1. TiMo6Al in Pm-3: PBE+D2 calculated E_gap 0.00 eV
2. ZnTlGaO4 in R3m, (10-10) plane strained biaxially by +2.25%: GGA-PBEsol strain energy 7.310 meV/atom, mean in-plane normal stress in the tension-positive convention 4.373 GPa
3. delafossite LuAgO2 in R-3m, at 1.5 GPa: GGA-PBEsol average volume per atom 15.2 Å3/atom
4. FeSi-type OsSi in P213: GGA-PBE calculated lowest direct bandgap 0.551 eV; vs experiment: band gap 0.34 eV (cubic)